Calculated properties

| crystal | case | method | remark | result |
|---|---|---|---|---|
| In solute in the Σ19 (331)/[1-10] symmetrical tilt grain boundary of fcc Cu | one solute atom per 1.11 nm² | r2SCAN | only its sign was checked against measurements | Rice-Wang change in the work of separation per solute atom (negative if embrittling) (solute at its most stable site on either fracture surface) -0.84 eV; change in the work of separation per area (solute at its most stable site on either fracture surface) -0.12 J/m² |
| gallium at the coincidence-lattice interface between the (110) face of Mo and the (001) face of TiN | one solute atom per 0.84 nm², matched at 12:10 surface cells, rotated by 26.2°, TiN strained by -1.9% and -4.1% | r2SCAN | this method missed its lab check; an idealized interface, with no sites tried inside the TiN; the fracture surfaces are metastable | Rice-Wang change in the work of separation per solute atom (negative if embrittling) (solute on the Mo fracture surface) -1.87 eV; change in the work of separation per area (solute on the Mo fracture surface) -0.36 J/m² |
| hafnium at the (11-21)[1-100] symmetric tilt grain boundary in hcp ruthenium | one solute atom per 0.84 nm² | r2SCAN | only its sign was checked against measurements; the host has moments that may be an artifact | Rice-Wang change in the work of separation per solute atom (negative if embrittling) (solute left where the cleavage finds it) -0.61 eV; change in the work of separation per area (solute left where the cleavage finds it) -0.12 J/m² |
| Li-doped Σ5 (210)[001] symmetric tilt grain boundary of bcc Mo | one solute atom per 0.89 nm² | PBEsol | only its sign in r2SCAN was checked against measurements | Rice-Wang change in the work of separation per solute atom (negative if embrittling) (solute at its most stable site on either fracture surface) -2.00 eV |
| molybdenum substituted for tungsten at the (114)[1-10] symmetrical tilt grain boundary in C11b-structured WSi2 | one solute atom per 0.82 nm² | RPBE | not checked against measurements | Rice-Wang change in the work of separation per solute atom (negative if embrittling) (solute at its most stable site on either fracture surface) 0.00 eV |
| B interstitial in the (011) twin boundary of TiSi2 with the C54 structure | one solute atom per 1.13 nm², with a the shortest axis and c the longest | r2SCAN | not checked against measurements; the fracture surfaces are metastable; may depend strongly on the coverage | Rice-Wang change in the work of separation per solute atom (negative if embrittling) (solute at its most stable site on either fracture surface) -1.09 eV; change in the work of separation per area (solute at its most stable site on either fracture surface) -0.15 J/m²; free-surface segregation energy from an interstitial site in bulk TiSi2 (negative if bound) (solute at its most stable site on either fracture surface) -1.18 eV |